compound	symmetry	case	functional	Voronoi atomic spin population ρ [electrons]
α-alumina	No. 167	Cu_Al, charge -1, spin 1/2, about C1 symmetry, nucleus: Cu with 6 O at 1.92 to 2.16 Å, part of the defect and with the most spin	PBEsol on HSE06 geometries	0.634